{"formula": "amorphous HfO2 with 6.7 OH per nm²", "case": "inhibitor layer of diethyl sulfide (bound by Et2S → Et2S*), 1.19 nm² cell, 0.8 molecules per nm²", "xc": "r2SCAN+rVV10", "remark": "one patch of a glass that a learned potential made; this layer may not form", "average S-Hf distance in the surface bonds [angstrom]": 2.89, "average Bader partial charge of the largest surface-bound fragment of a molecule [e]": 0.05, "supercell dipole moment change from the uninhibited surface, positive when the positive end points to the vacuum [e Å]": 0.20}